Simulation summary

Ga$_{4}$AlP$_{2}$Sb$_{3}$ (space group No. 160) | PET-OMat-S (machine-learned potential) | shear modulus (Hill average) 31.41 GPa | Young's modulus (Hill average) 78.65 GPa | elastic constant C11 97.71 GPa | elastic constant C12 33.45 GPa | elastic constant C13 25.00 GPa | elastic constant C33 113.7 GPa